Simulation summary

DFT-r2SCAN predicts that monoclinic Th(AsO4)F in C2/m has an effective mass of electrons along the crystallographic b axis of 1.2 m_e, an effective mass of electrons along the ab-plane normal of 1.2 m_e and an electron m* (∥ a) of 1.9 m_e. r2SCAN+rVV10 gives triclinic C8H7Br3N2O3 in P-1 an effective mass of electrons at an angle of 10° to the crystallographic a axis of 2.2 m_e, an electron effective mass at 10° from the c axis of 4.6 m_e and an effective electron mass at 4° to the b* axis of 22 m_e. r2SCAN+rVV10 predicts that botallackite (Cu2(OH)3Cl) has an effective mass of electrons along the crystallographic b axis of 1.8 m_e and a conduction-band effective mass along the [101] axis of 14 m_e. DFT-r2SCAN gives orthorhombic RbTl2MgF5 in Immm an electron m* (∥ a) of 0.43 m_e, an effective mass of electrons along the crystallographic b axis of 0.64 m_e and an electron m* (∥ c) of 1.8 m_e. r2SCAN+rVV10 predicts that K3Ce3HfS8 in R-3m has an in-plane (ab) electron effective mass of 0.65 m_e and an electron m* (∥ c) of 2.0 m_e. DFT-r2SCAN gives orthorhombic AgPO3 in Pnma an effective mass of electrons along the crystallographic b axis of 0.39 m_e, an electron m* (∥ a) of 0.77 m_e and an electron m* (∥ c) of 0.83 m_e. DFT-r2SCAN gives Ba2InIrO6 in C2/m an effective mass of electrons along the crystallographic b axis of 2.5 m_e, an electron effective mass in a direction tilted 13 degrees from the perpendicular to the ab plane of 4.6 m_e and an effective mass of electrons at an angle of 13° to the crystallographic a axis of 6.8 m_e. DFT-r2SCAN predicts that monoclinic KB4O6F in Cc has an electron effective mass in a direction tilted 5 degrees from the perpendicular to the ab plane of 0.50 m_e, an effective mass of electrons along the crystallographic b axis of 0.72 m_e and an effective mass of electrons at an angle of 5° to the crystallographic a axis of 0.77 m_e. r2SCAN+rVV10 predicts that C28H34N8O8S2 in P-1 has an effective mass of electrons at an angle of 2° to the crystallographic a axis of 7.6 m_e. r2SCAN+rVV10 gives monoclinic Tl3YPu2S6 in C2/m an effective mass of electrons along the crystallographic b axis of 29 m_e. r2SCAN+rVV10 gives orthorhombic BaTm2Se4 in Pnma an effective mass of electrons along the crystallographic b axis of 0.25 m_e, an electron m* (∥ c) of 0.59 m_e and an electron m* (∥ a) of 1.0 m_e. r2SCAN+rVV10 gives monoclinic GaTeI7 in Pc an effective mass of electrons along the crystallographic b axis of 0.74 m_e and an electron m* (∥ a) of 0.89 m_e.